Computed values

(0001) face of graphite, one impact of a neutral 42 eV Ar atom, incident along the normal, aimed at a point 0.1 Å from the highest C atom, on a line that passes 0.10 Å from C at the top and 1.36 Å from C at the top, slab at 0 K, at the moment of the greatest force on the projectile | RPBE on r²SCAN geometries (remark: not checked against measurements; one trajectory, not a mean) | potential energy (relative to the slab at rest and the projectile far away) 20.60 eV
bare W(110), one impact of a neutral 25 eV Ar atom, incident along the normal, on a line that passes 0.87 Å from W at the top and 0.84 Å from W 2.1 Å below the top, slab at 0 K, at the moment of the greatest force on the projectile | r²SCAN+rVV10 on r²SCAN geometries (remark: not checked against measurements; one trajectory, not a mean) | potential energy (relative to the slab at rest and the projectile far away) 16.35 eV